ωB97M-V without VV10//ωB97X-D3(BJ) run on gaseous Te(CF3)Cl, name: chloro(trifluoromethyl)tellurium (remark: not checked against measurements) finished: mean electronic polarisability at zero frequency = 10.3 Å^3
r²SCAN on HSE06 geometries run on c-In2O3, S dopant on an O site (S_O), charge +1, spin 1/2, about C1 symmetry, nucleus: In with 5 O at 2.09 to 2.22 Å and 1 S at 2.81 Å, 2.81 Å from the atom with the most spin (remark: this charge is never the stable one; the isotropic part lacks core polarization) finished: indium-115 isotropic HFC constant = -55.5 MHz, anisotropic ¹¹⁵In hyperfine interaction constant b (A∥ = a + 2b) = 7.99 MHz